Relaxed structures from a DFT study of an adatom of Al on the S face on free-standing monolayer MoSSe (Janus 2H)

They can include metastable forms and reference structures, such as a clean host or a free molecule. Learned potentials proposed many of the starting structures, and made any amorphous part.

A slab (AlMo81S81Se81, net moment 1 μB), relaxed in r2SCAN+rVV10:
244
Lattice="29.1328 0 0 -14.5664 25.2298 0 0 0 19" pbc="T T F"
Se 3.242 1.871 7.042
Se 6.477 1.87 7.025
Se 9.713 1.87 7.014
Se 12.949 1.869 7.009
Se 16.184 1.869 7.009
Se 19.419 1.87 7.012
Se 22.656 1.87 7.025
Se 25.891 1.871 7.042
Se -1.622 4.666 7.039
Se 1.622 4.666 7.039
Se 4.858 4.673 7.024
Se 8.096 4.674 7.013
Se 11.331 4.673 7.009
Se 14.566 4.673 7.008
Se 17.802 4.673 7.009
Se 21.037 4.674 7.013
Se 24.274 4.673 7.025
Se -3.238 7.475 7.018
Se 0 7.47 7.025
Se 3.238 7.475 7.018
Se 6.476 7.477 7.014
Se 9.713 7.477 7.009
Se 12.949 7.476 7.008
Se 16.184 7.476 7.008
Se 19.42 7.477 7.009
Se 22.657 7.477 7.014
Se -4.856 10.279 7.011
Se -1.618 10.277 7.013
Se 1.618 10.277 7.013
Se 4.856 10.279 7.011
Se 8.093 10.279 7.009
Se 11.33 10.278 7.008
Se 14.566 10.278 7.008
Se 17.803 10.278 7.008
Se 21.04 10.279 7.009
Se -6.474 13.082 7.009
Se -3.237 13.082 7.009
Se 0 13.081 7.01
Se 3.237 13.082 7.009
Se 6.474 13.082 7.009
Se 9.711 13.081 7.009
Se 12.948 13.08 7.009
Se 16.185 13.08 7.009
Se 19.422 13.081 7.009
Se -8.092 15.885 7.011
Se -4.856 15.885 7.009
Se -1.619 15.885 7.009
Se 1.619 15.885 7.009
Se 4.856 15.885 7.009
Se 8.092 15.885 7.011
Se 11.329 15.882 7.012
Se 14.566 15.881 7.013
Se 17.803 15.882 7.012
Se -9.712 18.687 7.018
Se -6.475 18.689 7.013
Se -3.238 18.689 7.01
Se 0 18.689 7.009
Se 3.238 18.689 7.01
Se 6.475 18.689 7.013
Se 9.712 18.687 7.018
Se 12.948 18.685 7.025
Se 16.185 18.685 7.025
Se -11.336 21.492 7.04
Se -8.097 21.494 7.025
Se -4.857 21.493 7.013
Se -1.619 21.492 7.009
Se 1.619 21.492 7.009
Se 4.857 21.493 7.013
Se 8.097 21.494 7.025
Se 11.336 21.492 7.039
Se 14.566 21.486 7.042
Se -9.715 24.3 7.039
Se -6.473 24.296 7.018
Se -3.236 24.295 7.011
Se 0 24.296 7.009
Se 3.236 24.295 7.011
Se 6.473 24.296 7.018
Se 9.715 24.3 7.04
Se 0 1.864 7.075
Se -12.952 24.297 7.075
Se 12.952 24.297 7.075
Mo 3.257 0.021 8.741
Mo 6.484 0.001 8.716
Mo 9.715 0.001 8.704
Mo 12.949 0.001 8.7
Mo 16.183 0.001 8.7
Mo 19.418 0.002 8.704
Mo 22.649 0.001 8.716
Mo 25.876 0.02 8.742
Mo 1.647 2.809 8.741
Mo 4.868 2.81 8.723
Mo 8.1 2.807 8.706
Mo 11.333 2.805 8.7
Mo 14.566 2.804 8.699
Mo 17.8 2.805 8.7
Mo 21.032 2.807 8.706
Mo 24.264 2.81 8.723
Mo 27.487 2.809 8.741
Mo -3.243 5.614 8.716
Mo 0 5.607 8.724
Mo 3.243 5.614 8.716
Mo 6.482 5.611 8.706
Mo 9.715 5.609 8.701
Mo 12.949 5.608 8.698
Mo 16.183 5.608 8.698
Mo 19.418 5.609 8.701
Mo 22.651 5.611 8.706
Mo -4.858 8.413 8.704
Mo -1.621 8.412 8.707
Mo 1.621 8.412 8.708
Mo 4.858 8.413 8.704
Mo 8.096 8.412 8.7
Mo 11.331 8.41 8.698
Mo 14.566 8.41 8.698
Mo 17.801 8.41 8.698
Mo 21.037 8.412 8.7
Mo -6.476 11.214 8.7
Mo -3.238 11.215 8.701
Mo 0 11.214 8.702
Mo 3.238 11.215 8.701
Mo 6.476 11.214 8.7
Mo 9.712 11.213 8.699
Mo 12.948 11.211 8.698
Mo 16.184 11.211 8.698
Mo 19.421 11.213 8.699
Mo -8.093 14.015 8.7
Mo -4.856 14.016 8.699
Mo -1.619 14.017 8.699
Mo 1.619 14.017 8.699
Mo 4.856 14.016 8.699
Mo 8.093 14.015 8.7
Mo 11.329 14.013 8.7
Mo 14.566 14.012 8.701
Mo 17.804 14.013 8.7
Mo -9.71 16.815 8.704
Mo -6.473 16.819 8.701
Mo -3.237 16.819 8.699
Mo 0 16.82 8.699
Mo 3.237 16.819 8.699
Mo 6.473 16.819 8.701
Mo 9.71 16.815 8.704
Mo 12.948 16.81 8.706
Mo 16.185 16.811 8.706
Mo -11.325 19.613 8.716
Mo -8.091 19.619 8.708
Mo -4.855 19.623 8.702
Mo -1.618 19.623 8.699
Mo 1.618 19.623 8.699
Mo 4.855 19.623 8.702
Mo 8.091 19.619 8.708
Mo 11.325 19.613 8.717
Mo 14.567 19.608 8.723
Mo -9.71 22.426 8.724
Mo -6.47 22.427 8.708
Mo -3.235 22.426 8.701
Mo 0 22.427 8.699
Mo 3.235 22.426 8.701
Mo 6.47 22.427 8.708
Mo 9.71 22.425 8.725
Mo 12.956 22.398 8.741
Mo 16.176 22.399 8.741
Mo 0 0 8.765
S 6.493 1.874 10.236
S 9.718 1.871 10.226
S 12.95 1.87 10.222
S 16.183 1.87 10.222
S 19.414 1.872 10.225
S 22.639 1.874 10.236
S -1.631 4.691 10.247
S 1.631 4.691 10.247
S 4.87 4.686 10.236
S 8.101 4.676 10.227
S 11.334 4.674 10.222
S 14.566 4.674 10.221
S 17.799 4.674 10.222
S 21.032 4.677 10.227
S 24.263 4.686 10.236
S -3.242 7.486 10.231
S 0 7.485 10.233
S 3.242 7.486 10.231
S 6.479 7.481 10.226
S 9.715 7.478 10.222
S 12.949 7.476 10.221
S 16.184 7.476 10.221
S 19.418 7.478 10.222
S 22.654 7.481 10.226
S -4.858 10.283 10.224
S -1.62 10.284 10.226
S 1.62 10.284 10.226
S 4.858 10.283 10.224
S 8.094 10.28 10.222
S 11.331 10.278 10.221
S 14.566 10.278 10.221
S 17.802 10.278 10.221
S 21.039 10.28 10.222
S -6.474 13.082 10.222
S -3.237 13.084 10.222
S 0 13.084 10.222
S 3.237 13.084 10.222
S 6.474 13.082 10.222
S 9.71 13.08 10.222
S 12.947 13.077 10.222
S 16.186 13.077 10.222
S 19.422 13.08 10.222
S -8.09 15.881 10.224
S -4.854 15.885 10.222
S -1.618 15.885 10.221
S 1.618 15.885 10.221
S 4.854 15.885 10.222
S 8.09 15.881 10.224
S 11.329 15.877 10.225
S 14.566 15.876 10.227
S 17.804 15.877 10.225
S -9.704 18.678 10.232
S -6.47 18.685 10.225
S -3.235 18.688 10.222
S 0 18.689 10.221
S 3.235 18.688 10.222
S 6.47 18.685 10.225
S 9.704 18.678 10.232
S 12.943 18.669 10.236
S 16.19 18.669 10.236
S -11.319 21.471 10.247
S -8.084 21.487 10.233
S -4.851 21.491 10.226
S -1.617 21.491 10.222
S 1.617 21.491 10.222
S 4.851 21.491 10.225
S 8.084 21.486 10.233
S 11.319 21.471 10.247
S -9.688 24.296 10.247
S -6.462 24.294 10.231
S -3.232 24.295 10.224
S 0 24.296 10.222
S 3.232 24.295 10.224
S 6.462 24.294 10.232
S 9.688 24.296 10.247
S 0 1.907 10.273
S 3.269 1.887 10.264
S 25.864 1.887 10.264
S 14.566 21.455 10.264
S -12.915 24.276 10.272
S 12.915 24.275 10.273
Al 0 -0.001 11.992

A slab (AlMo36S36Se36, charge -1, net moment 2 μB), relaxed in r2SCAN+rVV10:
109
Lattice="19.4219 0 0 -9.7109 16.8198 0 0 0 19" pbc="T T F"
Se 6.473 1.868 7.044
Se 9.709 1.868 7.035
Se 12.944 1.869 7.044
Se 4.855 4.672 7.044
Se 8.091 4.671 7.035
Se 11.327 4.671 7.035
Se 14.563 4.672 7.044
Se -3.239 7.474 7.041
Se -0.002 7.47 7.044
Se 3.235 7.473 7.041
Se 6.472 7.474 7.035
Se 9.709 7.474 7.035
Se 12.946 7.474 7.036
Se -4.858 10.277 7.041
Se -1.621 10.277 7.039
Se 1.617 10.277 7.038
Se 4.854 10.278 7.041
Se 8.091 10.276 7.044
Se 11.327 10.276 7.045
Se -3.243 13.083 7.044
Se -0.002 13.081 7.038
Se 3.238 13.083 7.044
Se -1.621 15.884 7.041
Se 1.617 15.884 7.041
Se -0.003 1.864 7.098
Se 3.24 1.87 7.061
Se 16.178 1.871 7.06
Se -1.623 4.666 7.059
Se 1.618 4.665 7.06
Se -6.481 13.081 7.06
Se 6.478 13.082 7.059
Se 9.709 13.075 7.061
Se -8.098 15.885 7.098
Se -4.862 15.889 7.06
Se 4.857 15.888 7.059
Se 8.094 15.886 7.099
Mo 6.481 0.002 8.735
Mo 9.708 0.001 8.726
Mo 12.938 0.002 8.735
Mo 4.865 2.809 8.74
Mo 8.095 2.803 8.726
Mo 11.322 2.804 8.726
Mo 14.552 2.808 8.74
Mo -0.003 5.611 8.741
Mo 3.242 5.611 8.735
Mo 6.475 5.609 8.726
Mo 9.709 5.605 8.722
Mo 12.941 5.609 8.726
Mo 16.177 5.612 8.736
Mo -1.62 8.41 8.728
Mo 1.615 8.41 8.728
Mo 4.856 8.407 8.726
Mo 8.089 8.403 8.726
Mo 11.328 8.403 8.726
Mo 14.562 8.407 8.726
Mo -3.238 11.212 8.728
Mo -0.002 11.212 8.725
Mo 3.232 11.212 8.728
Mo 6.47 11.203 8.735
Mo 9.708 11.198 8.74
Mo 12.949 11.203 8.736
Mo -4.854 14.011 8.742
Mo -1.62 14.013 8.728
Mo 1.616 14.013 8.728
Mo 4.849 14.013 8.741
Mo 0.001 0 8.784
Mo 3.256 0.024 8.76
Mo 16.159 0.025 8.76
Mo 1.649 2.807 8.76
Mo 17.769 2.81 8.76
Mo 8.101 13.981 8.76
Mo 11.318 13.983 8.76
S 9.709 1.869 10.245
S 8.094 4.673 10.243
S 11.323 4.673 10.244
S -3.242 7.482 10.249
S 3.238 7.482 10.248
S 6.473 7.473 10.245
S 9.709 7.469 10.244
S 12.944 7.473 10.246
S -4.852 10.271 10.249
S -1.619 10.278 10.246
S 1.614 10.278 10.246
S 4.848 10.271 10.248
S -0.002 13.079 10.246
S -1.613 15.883 10.248
S 1.608 15.883 10.248
S -0.003 1.91 10.287
S 3.268 1.887 10.28
S 6.487 1.873 10.252
S 12.93 1.873 10.252
S 16.15 1.888 10.28
S -1.632 4.692 10.262
S 1.627 4.691 10.261
S 4.866 4.681 10.252
S 14.552 4.681 10.252
S -0.002 7.482 10.251
S 8.087 10.261 10.252
S 11.331 10.261 10.252
S 9.71 13.042 10.28
S -6.464 13.061 10.262
S -3.232 13.077 10.251
S 3.228 13.077 10.251
S 6.459 13.061 10.261
S -8.058 15.862 10.287
S -4.835 15.883 10.261
S 4.83 15.883 10.261
S 8.055 15.864 10.285
Al 19.419 -0.001 11.965

A slab (AlMo36S36Se36, charge -1, net moment 2 μB), relaxed in rev-vdW-DF2:
109
Lattice="19.416 0 0 -9.708 16.8147 0 0 0 19" pbc="T T F"
Se 3.238 1.87 7.018
Se 6.47 1.867 7.006
Se 9.707 1.867 6.995
Se 12.94 1.867 7.004
Se 16.176 1.874 7.013
Se -1.622 4.667 7.017
Se 1.616 4.661 7.023
Se 4.852 4.669 7.006
Se 8.087 4.669 6.999
Se 11.323 4.669 6.996
Se 14.559 4.669 7.006
Se -3.238 7.472 7.001
Se 0 7.469 7.003
Se 3.233 7.47 7.003
Se 6.47 7.473 6.995
Se 9.705 7.471 6.997
Se 12.942 7.472 6.994
Se -4.856 10.275 7.001
Se -1.621 10.274 7.002
Se 1.617 10.274 7.002
Se 4.853 10.274 7.005
Se 8.087 10.272 7.004
Se 11.323 10.274 7.006
Se -6.478 13.077 7.018
Se -3.24 13.08 7.003
Se -0.002 13.078 7.002
Se 3.239 13.079 7.006
Se 6.475 13.078 7.022
Se 9.71 13.072 7.014
Se -4.864 15.884 7.024
Se -1.623 15.88 7.004
Se 1.617 15.881 7.005
Se 4.857 15.883 7.022
Se -0.005 1.862 7.053
Se -8.099 15.88 7.054
Se 8.09 15.881 7.061
Mo 3.241 0.03 8.739
Mo 6.48 0.005 8.716
Mo 9.702 0.007 8.706
Mo 12.938 0.005 8.716
Mo 16.15 0.042 8.739
Mo 1.646 2.793 8.739
Mo 4.862 2.807 8.718
Mo 8.095 2.796 8.706
Mo 11.319 2.803 8.704
Mo 14.554 2.8 8.717
Mo 17.766 2.811 8.733
Mo -3.24 5.612 8.713
Mo -0.01 5.615 8.72
Mo 3.244 5.61 8.716
Mo 6.469 5.612 8.706
Mo 9.708 5.605 8.702
Mo 12.934 5.612 8.704
Mo -1.616 8.401 8.707
Mo 1.614 8.406 8.707
Mo 4.857 8.398 8.706
Mo 8.086 8.401 8.704
Mo 11.327 8.395 8.704
Mo 14.556 8.404 8.703
Mo -6.468 11.203 8.713
Mo -3.241 11.215 8.707
Mo 0 11.21 8.706
Mo 3.228 11.214 8.709
Mo 6.473 11.201 8.716
Mo 9.701 11.204 8.717
Mo -4.851 13.998 8.72
Mo -1.622 14.01 8.708
Mo 1.619 14.004 8.709
Mo 4.847 14.007 8.721
Mo 8.108 13.963 8.739
Mo 11.316 13.979 8.734
Mo 0.006 0.006 8.763
S 6.484 1.872 10.244
S 9.708 1.87 10.239
S 12.928 1.874 10.243
S 1.623 4.685 10.249
S 4.863 4.679 10.244
S 8.09 4.671 10.232
S 11.321 4.671 10.234
S 14.548 4.679 10.238
S -3.241 7.48 10.238
S -0.002 7.481 10.244
S 3.236 7.478 10.24
S 6.473 7.472 10.239
S 9.706 7.468 10.234
S 12.941 7.472 10.237
S -4.851 10.268 10.238
S -1.621 10.274 10.234
S 1.614 10.274 10.238
S 4.847 10.268 10.237
S 8.087 10.258 10.243
S 11.326 10.259 10.238
S -3.23 13.073 10.245
S -0.003 13.076 10.238
S 3.228 13.073 10.245
S -4.84 15.878 10.249
S -1.613 15.878 10.24
S 1.609 15.879 10.238
S -0.007 1.914 10.273
S 3.266 1.886 10.274
S 16.15 1.893 10.274
S -1.632 4.69 10.252
S 9.713 13.039 10.274
S -6.463 13.057 10.252
S 6.46 13.057 10.253
S -8.056 15.853 10.272
S 4.832 15.88 10.252
S 8.049 15.857 10.268
Al 9.688 16.802 12.006

A slab (AlMo36S36Se36, charge -2, net moment 1 μB), relaxed in rev-vdW-DF2:
109
Lattice="19.416 0 0 -9.708 16.8147 0 0 0 19" pbc="T T F"
Se 3.245 1.864 7.025
Se 6.467 1.87 7.033
Se 9.708 1.867 7.015
Se 12.941 1.869 7.028
Se 16.165 1.874 7.013
Se -1.622 4.668 7.046
Se 1.614 4.668 7.05
Se 4.851 4.675 7.03
Se 8.086 4.67 7.029
Se 11.324 4.671 7.026
Se 14.56 4.674 7.028
Se -3.241 7.472 7.028
Se 0 7.47 7.023
Se 3.235 7.469 7.029
Se 6.468 7.475 7.016
Se 9.706 7.477 7.029
Se 12.945 7.473 7.015
Se -4.858 10.28 7.028
Se -1.622 10.275 7.033
Se 1.618 10.275 7.032
Se 4.856 10.279 7.03
Se 8.085 10.276 7.031
Se 11.323 10.279 7.033
Se -6.478 13.082 7.044
Se -3.241 13.08 7.02
Se -0.002 13.082 7.032
Se 3.238 13.079 7.022
Se 6.472 13.084 7.05
Se 9.714 13.073 7.031
Se -4.86 15.885 7.044
Se -1.623 15.881 7.028
Se 1.616 15.884 7.028
Se 4.855 15.886 7.046
Se -0.003 1.877 7.091
Se -8.101 15.888 7.08
Se 8.085 15.883 7.09
Mo 6.478 0.002 8.741
Mo 9.703 0.013 8.731
Mo 12.935 0.004 8.741
Mo 4.847 2.803 8.744
Mo 8.103 2.793 8.733
Mo 11.312 2.799 8.73
Mo 14.566 2.799 8.741
Mo -0.007 5.627 8.748
Mo 3.243 5.608 8.744
Mo 6.468 5.619 8.732
Mo 9.707 5.605 8.73
Mo 12.939 5.618 8.73
Mo 16.171 5.61 8.741
Mo -1.609 8.399 8.736
Mo 1.606 8.404 8.736
Mo 4.864 8.401 8.732
Mo 8.074 8.403 8.733
Mo 11.341 8.4 8.733
Mo 14.547 8.405 8.731
Mo -3.242 11.224 8.734
Mo -0.001 11.21 8.734
Mo 3.233 11.222 8.735
Mo 6.472 11.202 8.744
Mo 9.704 11.212 8.744
Mo 12.945 11.204 8.741
Mo -4.839 14.003 8.745
Mo -1.635 14.01 8.734
Mo 1.63 14.007 8.735
Mo 4.83 14.007 8.748
Mo 0.001 0.002 8.789
Mo 3.252 0.034 8.761
Mo 16.142 0.064 8.762
Mo 1.69 2.796 8.767
Mo 17.717 2.803 8.763
Mo 8.125 13.961 8.767
Mo 11.307 13.984 8.762
S -0.007 1.93 10.287
S 3.275 1.876 10.314
S 6.482 1.874 10.266
S 9.709 1.869 10.269
S 12.929 1.877 10.265
S 16.135 1.891 10.322
S -1.633 4.689 10.276
S 1.624 4.687 10.276
S 4.864 4.678 10.27
S 8.088 4.67 10.257
S 11.324 4.672 10.258
S 14.547 4.679 10.265
S -3.243 7.482 10.264
S -0.001 7.484 10.278
S 3.237 7.481 10.266
S 6.47 7.473 10.271
S 9.707 7.475 10.257
S 12.943 7.471 10.269
S -4.851 10.271 10.265
S -1.623 10.276 10.26
S 1.616 10.276 10.263
S 4.847 10.271 10.266
S 8.087 10.262 10.27
S 11.326 10.263 10.267
S 9.718 13.042 10.309
S -6.462 13.065 10.278
S -3.232 13.075 10.277
S -0.003 13.082 10.26
S 3.226 13.073 10.278
S 6.459 13.066 10.276
S -8.052 15.861 10.299
S -4.838 15.879 10.277
S -1.613 15.88 10.265
S 1.607 15.881 10.264
S 4.831 15.883 10.276
S 8.037 15.859 10.289
Al 19.383 0.032 11.987
